Relaxed structures from a DFT study of these cases:
- an O dangling bond (backed by one Ge) with added H near the interface of GeO2 on Ge(111)
- an O dangling bond (backed by one Ge) near the interface of GeO2 on Ge(111)

They can include metastable forms and reference structures, such as a clean host or a free molecule. Learned potentials proposed many of the starting structures, and made any amorphous part.

A periodic cell (Ge119H4O64), relaxed in r2SCAN:
187
Lattice="12.0419 0 0 -2.007 10.4286 0 0.332 0.7601 27.855" pbc="T T T"
Ge 4.188 0.211 0.81
Ge 6.187 3.696 0.822
Ge 2.094 3.635 0.937
Ge 4.108 7.239 0.871
Ge 11.896 0.311 0.984
Ge -0.015 7.164 0.98
Ge 10.096 3.76 1.136
Ge 8.125 0.259 1.202
Ge 8.176 7.286 1.21
Ge 0.007 9.567 1.488
Ge 4.152 2.535 1.633
Ge 2.092 6.034 1.596
Ge 6.096 6.044 1.618
Ge 0.068 2.586 1.831
Ge 4.078 9.481 1.811
Ge 8.092 2.594 1.879
Ge 10.105 6.04 1.982
Ge 8.072 9.538 2.058
Ge 4.13 2.543 4.127
Ge 2.086 6.029 4.095
Ge 6.107 6.024 4.122
Ge 0.072 9.54 4.061
Ge 0.097 2.57 4.269
Ge 8.098 2.597 4.311
Ge 4.097 9.508 4.251
Ge 10.124 6.03 4.391
Ge 8.111 9.521 4.445
Ge 4.088 4.871 4.946
Ge 2.113 1.395 5
Ge 2.051 8.345 4.97
Ge 6.093 1.4 5.058
Ge 10.114 1.443 5.112
Ge 0.126 4.88 5.074
Ge 8.062 4.909 5.111
Ge 6.072 8.306 5.077
Ge 10.159 8.374 5.108
Ge 4.09 4.866 7.417
Ge 2.115 1.394 7.481
Ge 6.109 1.408 7.506
Ge 10.119 1.433 7.542
Ge 0.126 4.867 7.517
Ge 2.076 8.339 7.46
Ge 6.085 8.317 7.526
Ge 8.075 4.899 7.557
Ge 10.144 8.359 7.567
Ge 4.112 0.231 8.294
Ge 12.125 0.265 8.326
Ge 2.126 3.708 8.337
Ge 6.051 3.725 8.331
Ge 10.114 3.762 8.312
Ge 0.099 7.17 8.344
Ge 4.064 7.153 8.31
Ge 6.104 10.651 8.299
Ge 8.096 7.208 8.387
Ge 10.111 3.767 10.749
Ge 6.123 10.649 10.747
Ge 2.138 10.659 10.745
Ge 2.145 3.717 10.816
Ge 6.042 3.719 10.789
Ge 4.084 7.135 10.781
Ge 0.104 7.154 10.789
Ge 10.121 10.702 10.774
Ge 8.085 7.198 10.865
Ge 0.106 9.505 11.449
Ge 0.08 2.62 11.539
Ge 8.079 2.567 11.451
Ge 4.125 9.453 11.545
Ge 4.097 2.493 11.722
Ge 2.091 6.022 11.719
Ge 6.057 6.004 11.713
Ge 10.113 6.059 11.65
Ge 8.121 9.534 11.654
Ge 0.117 9.478 13.842
Ge 8.094 2.592 13.851
Ge 0.087 2.645 13.972
Ge 4.183 9.419 13.987
Ge 10.083 6.041 14.116
Ge 8.146 9.541 14.139
Ge 4.098 2.419 14.248
Ge 6.041 5.936 14.223
Ge 2.048 6.051 14.228
Ge 1.939 1.286 14.749
Ge 10.087 1.519 14.669
Ge 6.25 1.275 14.769
Ge 8.101 4.809 14.826
Ge 10.211 8.396 14.795
Ge 2.099 8.466 14.817
Ge 6.18 8.292 14.912
Ge 3.969 4.728 15.043
Ge 0.007 4.897 14.979
O 9.908 2.128 16.345
H 8.262 4.627 16.329
O 6.873 0.723 16.367
O 1.316 1.069 16.423
O 10.649 8.575 16.538
O 2 8.986 16.551
O 6.514 8.294 16.688
O 3.797 4.332 16.776
O 4.043 7.261 17.255
Ge 0.249 5.209 17.437
Ge -1.251 10.114 17.351
O 1.451 6.479 17.549
O 6.28 5.611 17.666
Ge 5.684 7.251 17.822
Ge 2.475 7.834 17.788
Ge 10.201 1.493 17.928
O 9.167 10.47 17.916
Ge 7.024 1.269 18.002
O 6.319 2.867 18.015
O 1.22 3.896 18.145
Ge 2.96 3.844 18.208
O 10.973 5.825 18.42
O 3.332 2.161 18.53
O -0.076 9.978 18.641
O 8.639 1.203 18.657
O 11.055 2.753 18.782
Ge 6.826 4.357 18.752
O 8.565 4.367 18.824
O 4.152 10.531 18.943
O 8.6 7.154 19.302
Ge 9.559 5.686 19.411
Ge 2.525 0.955 19.515
O 3.551 4.864 19.516
O 5.843 7.751 19.483
O 2.521 8.346 19.453
Ge 3.132 9.834 20.143
Ge 11.832 2.572 20.346
Ge 7.394 7.922 20.309
O 7.723 9.624 20.295
O 1.181 1.538 20.439
O 6.209 4.399 20.39
O 1.779 10.831 20.592
Ge 4.547 4.603 20.918
O 0.327 4.09 20.994
O 9.907 5.445 21.093
O 10.526 1.912 21.294
O 4.091 9.609 21.595
Ge 7.864 10.762 21.619
O 0.321 6.778 21.666
O 4.002 3.24 21.87
Ge -0.593 5.278 21.909
O 4.558 6.029 21.913
O 7.246 7.171 21.889
H 5.608 10.635 21.883
O 6.337 11.032 22.388
O 0.166 9.554 22.572
O 9.099 9.985 22.574
Ge 5.892 6.646 22.864
Ge 0.721 7.928 22.898
O 2.44 7.933 23.184
Ge 3.83 8.974 23.229
O 2.059 1.858 23.362
H 11.233 4.898 23.35
Ge 3.387 2.987 23.481
O 5.213 8.023 23.697
Ge -0.024 10.64 23.939
O 6.377 5.416 24.043
O 2.784 4.482 24.167
O -0.156 7.477 24.344
Ge 9.069 9.824 24.288
O 3.89 10.277 24.383
O 8.746 8.136 24.532
O 4.613 2.386 24.588
O -1.432 10.347 24.89
O 7.877 10.852 25.005
O 1.213 10.335 25.141
Ge 4.728 0.773 25.29
O 9.95 3.122 25.734
Ge 2.922 5.089 25.798
Ge 6.174 5.489 25.793
Ge 0.406 6.783 25.828
O -0.142 5.127 25.92
O 9.218 5.79 25.88
O 2.143 6.651 25.899
Ge 8.49 7.357 26.05
O 4.516 5.548 26.293
O 6.787 7.044 26.318
Ge 10.064 1.491 26.359
Ge 10.334 4.614 26.572
O 6.836 4.278 26.89
O 5.13 0.9 26.968
O 2.348 3.991 27.028
O -0.148 7.813 27.103
O 11.613 1.355 27.179
H 4.424 8.16 27.211
O 8.65 1.064 27.289
O 8.938 8.415 27.349
